Computed values

Crystal & Space group & Functional & Bandwidth of hyperbolic dispersion [eV] & Average interband ε₂ between 800 and 2500 nm \\
\hline
YNi$_{5}$Ge$_{2}$ & Immm & DFT (r2SCAN) & 0.00 & 48 \\
La$_{2}$Ag$_{3}$Ga & Imm2 & DFT (r2SCAN) & 0.00 & 38 \\
Y$_{3}$Ni$_{4}$Sn$_{4}$ & Immm & DFT (r2SCAN) & 0.00 & 32 \\
Ca$_{2}$Pd$_{4}$GeAs$_{3}$ & P$\bar{4}$m2 & DFT (r2SCAN) & 0.00 & 34 \\
LaNi$_{2}$Al$_{2}$ & Fddd & DFT (r2SCAN) & 0.00 & 39 \\
La$_{4}$SbAsS$_{2}$ & P2/m & r2SCAN+rVV10 & 0.00 & 4.6 \\
Ca3ScSn12 & P4/mmm & DFT (r2SCAN) & 0.00 & 82 \\
LaNi$_{2}$Cu$_{9}$ & I4$_{1}$/amd & DFT (r2SCAN) & 0.00 & 43 \\